Calculations on barium magnesium antimonide (BaMgSb) (space group I4/mmm) with PET-OMat-S (machine-learned potential) yield a lowest ω_opt(Γ) (< 0 if imaginary) of 43.78 cm^-1.
With r2SCAN meta-GGA, we obtain for B2NP (space group P-4m2) (pressure: 2 GPa) a lowest ω_opt(Γ) (< 0 if imaginary) of 427.6 cm^-1, an average lattice thermal conductivity at room temperature of 105.2 W/mK, a lattice thermal conductivity κ_⊥ (normal to c) at room temperature of 106.0 W/mK, a c-axis lattice thermal conductivity at room temperature of 103.6 W/mK and a mean κ_lat of the monoisotopic crystal at room temperature of 112.0 W/mK.
Calculations on LiGaSe2 (space group I-42d) with DFT (PBEsol) yield a lowest ω_opt(Γ) (< 0 if imaginary) of 66.54 cm^-1, an average electronic part of the relative permittivity of 5.999, a polarization-averaged long-wavelength refractive index of 2.449 and a Δn (n_e − n_o) of 0.097.
Calculations on Pb6S3SeTe2 (space group C2/m) (shear strain of +5.4% between the [010] and [100] directions) with DFT (PBEsol) yield a lowest ω_opt(Γ) (< 0 if imaginary) of -36.14 cm^-1.